According to r2SCAN+rVV10, SbS2F6 in C2 has a net magnetic moment of 0.00 μB per atom.
According to DFT (r2SCAN), BaGa5Si3 in Pm has a formation energy of -0.24 eV per atom.